Simulation summary

We ran HSE06 on SrPtGe3 (space group I4mm) and found that its minimum optical phonon frequency ω_min at the Γ point (imaginary modes negative) is 93.08 cm-1.
When Nb2TaVC2 (space group Cm, #8) is calculated with PBEsol, the minimum optical phonon frequency ω_min at the Γ point (imaginary modes negative) is 141.4 cm-1, the electron-phonon coupling constant λ is 0.205 and the electron mean free path λ (300 K) is 11.81 nm.